First-principles data

Formula  Space group  Method  Formation energy [eV/atom]
La3Rh7As4  C2/m  r2SCAN meta-GGA  -0.93
Li4HfS4  C2/m  r2SCAN meta-GGA  -1.62
TaMoIrPt  No. 47  r2SCAN meta-GGA  -0.56
C18H26MgN8O10S2  No. 2  r2SCAN+rVV10  -0.43